crystal & space group & theory & remark & formation energy referenced to the Pm-3m phases of AuCu₃ and AuAg₃ [meV/atom] \\
\hline
AuCu₂Ag & P4/mmm & AM05 & doubtful: it includes the strain energy of another functional's geometry & 47.36 \\